amorphous HfO2 bearing 6.7 fluorine atoms per square nanometer, surface Hf atom (bonded to 4 O and 2 F, and to F of the adsorbate; 3.4 Å below the adsorbate-free surface's top heavy atom) beside intact adsorbed WF6, adsorbed at an areal density of 0.84/nm² / PBEsol ΔSCF on r²SCAN+rVV10 geometries (remark: its lab check passed, but had no case like this; one small patch, and a learned potential made the glass; the surface is metastable, as it has a lower form; a bond of the surface opens; less sure for a transition metal in a compound) / Hf 4f7/2 core-level shift with respect to the substrate line 0.84 eV